DFT results

crystal & space group & system & method & remark & electronic density of states near the Fermi level (within about 0.2 eV) [states/eV per atom] \\
\hline
Ti4Si3Ge & No. 10 & - & DFT (LDA) & - & 0.537 \\
ZrSnS2Se2 & - & atomically thin sheet, biaxial in-plane strain ε = +1% & DFT-PBEsol & doubtful & 0.135 \\